Calculated properties

| crystal | case | functional | remark | result |
|---|---|---|---|---|
| free pair of neutral lithium and cesium atoms | lowest electronic state found, head-on collision, by centre-of-mass energy | scalar-relativistic ωB97M-V | not checked against measurements | distance of closest approach at 1000 eV 0.3445 Å; distance of closest approach at 3000 eV 0.2094 Å |
| free pair of neutral strontium and platinum atoms | lowest electronic state found, head-on collision, by centre-of-mass energy | scalar-relativistic LDA | not checked against measurements | distance of closest approach at 300 eV 0.949 Å; distance of closest approach at 1000 eV 0.711 Å; distance of closest approach at 3000 eV 0.520 Å |